Co2PdPtNi8 in C2/m, no. 12 by DFT (PBEsol) (remark: doubtful: it relaxed to a cell whose proportions differ from the given one's by over 8%) -> mixing enthalpy with respect to Cmmm CoPdNi4 and Cmmm CoPtNi4 -2.041 meV/atom, Poisson's ratio from the Hill-averaged bulk and shear moduli 0.296, speed of sound (longitudinal, polycrystalline) 5.848 km/s, aggregate shear-wave velocity VS 3.149 km/s, Debye temperature from elastic wave velocities 467.3 K